Compound  Space group  Method  Result
magnesium rhodium palladium boride (MgRhPd₂B)  P4/mmm, no. 123  r2SCAN meta-GGA  electrons per atom (filled shells, Rh 4d) 8.5; band centre from the Fermi level (filled shells, Rh 4d) -2.24 eV; electrons per atom (filled shells, Pd 4d) 9.3; band centre from the Fermi level (filled shells, Pd 4d) -3.29 eV; electrons per atom (filled shells, B 2p) 2.4; band centre from the Fermi level (filled shells, B 2p) -4.61 eV
intermetallic ScCu₃  Pmmn, no. 59  r2SCAN meta-GGA  electrons per atom (filled shells, Sc 3d) 2.1; band centre from the Fermi level (filled shells, Sc 3d) -2.36 eV; electrons per atom (filled shells, Cu 3d) 9.7; band centre from the Fermi level (filled shells, Cu 3d) -3.25 eV
kalicinite (potassium acid carbonate)  -  r²SCAN+rVV10  electrons per atom (filled shells, O 2p) 4.8; band centre from the valence band top (filled shells, O 2p) -3.11 eV
intermetallic Ni₅Zn  P6̄2m, no. 189  r2SCAN meta-GGA  electrons per atom (filled shells, Ni 3d) 8.9; band centre from the Fermi level (filled shells, Ni 3d) -2.07 eV; electrons per atom (filled shells, Zn 3d) 10; band centre from the Fermi level (filled shells, Zn 3d) -7.37 eV